1. CCH$_{2}$CH$_{2}$CH(O)CHC(ads) → CCH$_{2}$CHCH(O)CHC(ads) + H(ads) on the Ru(0001) surface: RPBE//rev-vdW-DF2 (remark: not checked against measurements) ΔE$_{rxn}$ (species adsorbed separately) 0.47 eV
2. bare Mo(110), reaction MoO2Cl2 → MoO2Cl* + Cl* at a full inhibitor layer of trimethoxy(propyl)silane (bound by Si(nPr)(OMe)3 → SiC5H13O2* + CH2O* + ½ H2; 2.0 per nm²), 1.54 nm² cell: rev-vdW-DF2//r²SCAN+rVV10 (remark: not checked against measurements; the inhibitors move aside, over an unknown barrier) final-state energy with products adsorbed, relative to reactants at infinite separation -2.26 eV